Simulation summary

Compound; Symmetry; Case; Method; Remark; Result
alpha-Al2O3; R-3c; Cu on Al's site, net spin 1 μB at charge +1 and 2 μB at charge 0; DFT (r2SCAN); "from an extrapolated curve; such values missed their lab check"; "reorganisation energy λ for q = +1, starting at the q = 0 equilibrium geometry 0.69 eV; Huang–Rhys factor in charge state +1, starting from the geometry of charge state 0 8.8"
bond scission in adsorbed SiHI2 yielding SiHI* + I* on the Si/Ti-terminated (131) plane of the C54 polymorph of TiSi2 (Miller indices for a < b < c); -; -; rev-vdW-DF2; this method missed its lab check; activation energy from the adsorbed reactant 0.04 eV
amorphous-phase Ru36Al24C40; -; prepared by the melt-quenching technique; r2SCAN on PBEsol geometries; "some light atoms bonded to each other; not fully relaxed; a learned potential made the glass"; "approximate Ru share of the PDOS at EF 86 %; approximate Al share of the PDOS at EF 3 %; approximate C share of the PDOS at EF 11 %"
β-Si3N4(0001) surface terminated with 6.0 NH2 and 6.0 NH per nm²; -; "band of the antisymmetric N-H stretch of weakly hydrogen-bonded NH2 bonded to Si (5 modes per cell) at the reacting site before the step N-MoF5* + N2H4 → N-MoF4(NHNH2)* + HF (earlier: MoF6 binds at N-H and loses F as HF; one surface proton had also moved), 1.5 nm² supercell"; r2SCAN+rVV10; not checked against measurements; IR intensity per cell from the dynamic dipole normal to the surface 14 km/mol
SiHCH2CHCH2 adsorbed on Ni/Si-terminated NiSi(010) (axes b < a < c); -; -; rev-vdW-DF2; -; "minimum adsorbate–surface C–Si distance 1.92 Å; shortest adsorbate-surface Si-Si bond length 2.35 Å; minimum adsorbate–surface Si–Ni distance 2.37 Å; r_max(C–C), adsorbate-internal bonds 1.54 Å; d(C–Si) in the adsorbate 1.95 Å; d(Si–H) in the adsorbate 1.50 Å"
one W atom adsorbed on Cu(111) containing 25 at.% W in the topmost layer; -; -; r2SCAN+rVV10; "not checked against measurements; the adatom is metastable, as it's lower once it enters or rearranges the surface; it may sink or react before it hops; the adatom is partly embedded, or the surface buckles under it; the added element's arrangement is assumed"; "hopping diffusion barrier E_hop along the lowest-barrier direction 0.469 eV; exchange-mechanism migration barrier of the adatom at the surface 0.774 eV"
[MoO(OH)3(H2O)](aq) + C4H6O6(aq) = [MoO(C4H4O6)(OH)(H2O)2](aq) + H2O; -; ligand, in any protonation state: L-tartrate; ωB97M-V/C-PCM//B3LYP-D4 with no outer waters; not checked against measurements, and ωB97M-V/SMD's mean absolute error on binding constants is 9.3 log units; log Keq at 25 °C 5.1
amorphous mixed oxide of indium, gallium and zinc in the atomic proportions 1:3:6; -; "O atom (bonded to 2 Ga and 1 Zn; 3.31 Å from the defect) at interstitial H (charge -1; as H on metal; nearest metals Zn at 1.6 Å, Zn at 1.7 Å, Zn at 2.8 Å, Zn at 2.8 Å and Ga at 2.9 Å)"; HSE06 on r2SCAN geometries; "such values missed their lab check; a learned potential made the glass; usually not the lowest form at this charge; includes a lasting rearrangement of the glass; the sign means little, as η is near 1"; ¹⁷O quadrupolar coupling constant C_Q 4.65 MHz
niobium carbide; Fm-3m, cubic; tensile axis ∥ [111], all other σij = 0; DFT (r2SCAN); past the first instability in r2SCAN; "lowest phonon frequency at 12.5% tensile strain (small-supercell wavevectors, translational modes excluded, negative if imaginary) -1.29 THz; lowest phonon frequency at 15% tensile strain (small-supercell wavevectors, translational modes excluded, negative if imaginary) -2.34 THz; lowest phonon frequency at 17.5% tensile strain (small-supercell wavevectors, translational modes excluded, negative if imaginary) -3.06 THz; lowest phonon frequency at 27.5% tensile strain (small-supercell wavevectors, translational modes excluded, negative if imaginary) -5.82 THz"
gas-phase protonolysis Si(CH3)3(N(CH3)2) + HBr → SiBr(CH3)3 + HN(CH3)2; -; -; transition-state theory with Eckart tunneling on PBE0-D3(BJ)//ωB97X-D3(BJ); "the same calculation in ωB97M-V missed its lab check on rates; overstated, as the saddle lies below the reactants"; "log10 of the high-pressure-limit rate constant (cm³ molecule⁻¹ s⁻¹) at 100 °C -15.0; log10 of the high-pressure-limit rate constant (cm³ molecule⁻¹ s⁻¹) at 200 °C -14.9; log10 of the high-pressure-limit rate constant (cm³ molecule⁻¹ s⁻¹) at 300 °C -14.8; log10 of the high-pressure-limit rate constant (cm³ molecule⁻¹ s⁻¹) at 400 °C -14.7"
amorphous In-Zn-O (In:Zn = 1:5) containing one interstitial N2 molecule; -; at a void-edge site hosting molecular N2 at q = 0, neither N coordinated to a metal, EF = EC, N2 gas reference; DFT (r2SCAN); "a learned potential made the glass; not checked against measurements; without dispersion; one site in one model; includes a lasting rearrangement of the glass"; defect formation energy, q = 0 1.41 eV
BH3* → BH2* + H* on Mo(321) precovered with 10.8 F/nm²; -; 1.11 nm² surface supercell; RPBE//rev-vdW-DF2; the layer rearranges into a higher form than its reference, and a lower one may exist; activation energy from the adsorbed reactant 0.25 eV
rhombohedral lanthanum aluminate; -; Ru interstitial defect, lowest-energy structure on the migration pathway; hybrid DFT (HSE06); "rough, as the host's stress is far from linear; a rival form or path lies close; depends on the cell's size; not checked against measurements"; "ΔV_rel (q = +1, EF = EV) 20.5 Å^3; relaxation volume in charge state +1 with the Fermi level at the conduction band minimum 19.1 Å^3"
fluorinated rutile SnO2(110) surface with F coverage of 9.3 nm⁻²; -; reaction Sn* + 4 F* + 3 Hdmae(g) → Sn vacancy + SnF(dmae)3(g) + 3 HF(g) (dmae = 2-dimethylaminoethoxide) at a top Sn atom (originally bonded to 5 O and 1 F), surface unit cell of 1.29 nm²; ωB97M-V//r2SCAN+rVV10; "r2SCAN+rVV10 missed its lab check on which materials etch; sensitive to the slab's thickness"; overall energy of reaction per atom etched 5.16 eV
AgCl(100); -; reaction Ag(THF)* + Cl* → Ag vacancy + AgCl(THF)(g) at a top Ag atom (originally bonded to 4 Cl), 1.81 nm² cell; RPBE//r2SCAN+rVV10; "not checked against measurements; the whole slab distorted, so it may not be the real surface"; desorption energy (E_des) of the etch product 0.01 eV
ferroelectric orthorhombic hafnium oxide; -; Ti dopant on a Hf site complexed with a H interstitial defect, charge -2, C1 symmetry, local vibrational mode: the 2nd highest of 3; PBEsol at r2SCAN's lattice; -; ν_harm 1349 cm⁻¹
wurtzite AlN; P63mc; S on N's site next to a vacancy of Al, charge -1, spin 1/2, about C1 symmetry, nucleus: S with 3 Al at 2.21 to 2.24 Å, part of the defect, 3.0 Å from the atom with the most spin; hybrid DFT (HSE06); the isotropic part lacks core polarization; "³³S HFC tensor principal component (smallest in magnitude) 19.9 MHz; intermediate-magnitude principal value of the ³³S hyperfine tensor 20.0 MHz; ³³S principal hyperfine coupling constant of largest magnitude 33.1 MHz"
dimerized Ge(100) slab (2×1 reconstruction, one terminal H per dimer atom); -; band of the bend of GeH bonded to three Ge (10 modes per cell) at the reacting site before the step Ge-H* + Hf(NEtMe)4 → Ge-Hf(NEtMe)3* + HNEtMe, 1.3 nm² supercell; DFT-PBEsol; not checked against measurements; IR intensity per cell from the dynamic dipole normal to the surface 1.1 km/mol
polar orthorhombic Hf0.5Zr0.5O2 (space group Pca2_1) with 3.12% of the cations replaced by Sc and 1.56% of the anions replaced by F; -; σ = 0, Zr16Hf15ScO63F SQS (one configuration), homogeneous P reversal through Pbcm, O anions traversing the metal planes; r2SCAN+rVV10; "this method missed its lab check; real films switch at far lower fields"; "Ec (intrinsic, max. path slope, forward) 15.2 MV/cm; intrinsic coercive field for backward switching, from the steepest slope of the energy path 15.2 MV/cm"
single Na atom on suspended 1H-MoS2 monolayer with a nearest opposite-face pair of S vacancies at 4% biaxial tension; -; -; HSE06+rVV10 on r2SCAN+rVV10 geometries; the same calculation in r2SCAN+rVV10 missed its lab check; "adsorption energy at the most stable site, relative to the isolated atom (positive = bound) 2.91 eV; energy change from an adatom on the pristine sheet to the most stable site -0.73 eV"
In-Zn-O in the amorphous phase (In:Zn at. ratio 5:1); -; "In atom (bonded to 6 O; 2.63 Å from the defect) at interstitial H (charge -1; as a hydroxyl; nearest metals In at 2.6 Å, In at 2.6 Å, In at 2.7 Å, Zn at 2.9 Å and In at 2.9 Å)"; LAK on r2SCAN geometries; "such values missed their lab check, which had only other elements; a learned potential made the glass; it may ionize in a larger cell; metals trap two of the electrons, and in HSE06 such forms are almost never as stable as charge +1; includes a lasting rearrangement of the glass"; nuclear quadrupole interaction constant C_Q(¹¹⁵In) 62 MHz
Ta_Zn-doped MgZnO2 (Pmc21) at 6.25% site fraction, 1.3×10²¹ Ta/cm³; -; ordered alloy, neutral dopant supercell, cell not relaxed after doping (undoped r2SCAN lattice), m site, no spin-orbit; HSE06 on r2SCAN geometries; "not checked against measurements; another form is close in energy, and other methods may prefer it; its carriers are neither clearly free nor bound"; "mean energy of the second-lowest Ta d level in the conduction band relative to the VBM 6.43 eV; onset of the second-lowest Ta d-derived conduction-band level above the VBM 6.24 eV; upper band edge of the 2nd-lowest Ta d level in the CB above the VB edge 6.63 eV; electron filling of the second-lowest Ta d-derived level in the conduction band 0.0 %; localisation on Ta of the next-to-lowest Ta d level in the conduction band 49 %"
Si(100)-(2×1), with one H on each dimer atom; -; "band of the skeletal bend at N bonded to two C and Hf (mixed with the symmetric N-C stretch of CH2 bonded to C and N; rock of CH3 bonded to C; the highest in wavenumber of 3 such; one mode per cell) at the reacting site after the step Si-H* + Hf(NEt2)4 → Si-Hf(NEt2)3* + HNEt2, 1.2 nm² cell"; rev-vdW-DF2; "not checked against measurements; the product may have lower forms"; IR intensity per cell from the dynamic dipole normal to the surface 0.1 km/mol
normal-density SiO2 continuous random network generated by bond switching; -; reaction Si-O + HCl → Si-Cl + H-O of one molecule with one Si-O bond, in the product structure for one 1.62 Å bond of the attacked SiO4 unit, selected for low transition-state energy, the leaving O bridging 2 Si at an angle of 122°; r2SCAN+rVV10; "the glass is a bond-switching model; the attacked bond doesn't fully break"; "q_Bader(attacked Si) 3.22 e; QTAIM charge of the leaving O atom -1.55 e; Bader charge q of the Cl from the incoming molecule -0.76 e; transferred-H Bader charge 0.70 e"
HfSSe (Se-Hf-S from the bottom) on SnS2 bilayer sliding from AbC AbC to AbC BcA stacking; -; stacking sequence read from the bottom up, capital letters denote anions, lattice-matched by strain; r2SCAN+rVV10; not checked against measurements; "interlayer binding energy, AbC AbC stacking 16.63 meV/Å^2; sliding energy barrier from AbC AbC stacking 20.69 meV per unit cell; areal energy barrier to sliding, leaving the AbC AbC stacking configuration 1.773 meV/Å^2; energy barrier for sliding out of AbC BcA stacking 9.69 meV per unit cell; peak sliding shear stress from the AbC AbC stacking configuration 386 MPa"
polar orthorhombic (Pca21) ZrO2 with Eu on 12.5% of the cation sites and compensating vacancies on 3.12% of the O sites; -; stress-free, one quasi-random Zr28Eu4O62 cell, single domain, axis 1 the long one and 3 along the polarization as counted from fluorite; hybrid DFT (HSE06); "not checked against measurements; a more distorted form of the stress-free polar phase is lower"; "C44 71 GPa; C55 61 GPa; C66 94 GPa"
In-Ga-O in the amorphous phase (In:Ga at. ratio 1:2); -; "Ga atom (bonded to 4 O; 2.56 Å from the defect) at an O vacancy (charge +2; the missing O was bonded to 3 Ga; nearest metals Ga at 2.2 Å, Ga at 2.6 Å, Ga at 2.6 Å, Ga at 3.1 Å and Ga at 3.2 Å)"; LAK on r2SCAN geometries; "such values missed their lab check; a learned potential made the glass; includes a lasting rearrangement of the glass"; quadrupole interaction constant C_Q of the ⁷¹Ga nucleus 23.6 MHz
nickel disilicide; Fm-3m, cubic; W dopant on a Si site; DFT (r2SCAN); not checked against measurements; dissolution energy of W with elemental bulk W and Si as reference states 1.70 eV
hydroxylated (0001) surface of wurtzite ZnO with 5.6 bridging OH groups per nm²; -; intact adsorbed HfCp(NMe2)3, at a coverage of 0.92/nm²; r2SCAN on r2SCAN+rVV10 geometries; "the slab has an unscreened polarization field; partly dissociated, with a bond stretched by over 18%; a bond of the surface opens"; vacuum level with the adsorbate relative to that of the adsorbate-free surface 1.98 eV
parallel bilayer of CdI2-type ZnCl2 on PtS2 in AbC CaB stacking; -; stacking sequence read from the bottom up, capital letters denote anions, lattice-matched by strain; HSE06-D3(BJ) on r2SCAN+rVV10 geometries; not checked against measurements; dipole potential step (upper vacuum relative to lower vacuum) 49.2 mV
one carbon atom introduced into the amorphous Ta75Si25 structure; -; in one cell, at the highest saddle of the easiest endless path, with nearby atoms Si 1.95, Ta 2.04, Ta 2.06, Ta 2.16, Ta 2.46 Å away, without zero-point energy; PBEsol on rescaled r2SCAN geometries; "not checked against measurements; for H in metallic glasses such barriers are mostly above the measured ones; a learned potential made the glass"; "permeation activation energy per atom relative to diamond 1.15 eV; activation energy for diffusion Qd 2.63 eV"
Ga-Zn-O in the amorphous phase (Ga:Zn at. ratio 2:1); -; "Zn atom (bonded to 4 O; 2.75 Å from the defect) at interstitial H (charge -1; as a hydroxyl; nearest metals Ga at 2.5 Å, Zn at 2.6 Å, Ga at 2.7 Å, Zn at 2.7 Å and Zn at 2.9 Å)"; LAK on r2SCAN geometries; "such values missed their lab check; a learned potential made the glass; metals trap two of the electrons; includes a lasting rearrangement of the glass"; ⁶⁷Zn quadrupole coupling C_Q (eQV_zz/h) 25.9 MHz